Calculations on K3Y2HfS6 [C2/m] with r2SCAN yield a nearest neighbours (Hf–S) of 2.61 Å, a nearest neighbours (Y–S) of 2.76 Å and a nearest neighbours (K–S) of 3.11 Å.
Calculations on K3CrPu2Te6 [C2/m, #12] with r2SCAN+rVV10 yield a nearest neighbours (Cr–Te) of 2.85 Å, a nearest neighbours (Pu–Te) of 3.12 Å and a nearest neighbours (K–Te) of 3.43 Å.